Simulation summary

* Mn2SiSe4 (I-42m): PBEsol+SOC CBM effective mass 1.14 m0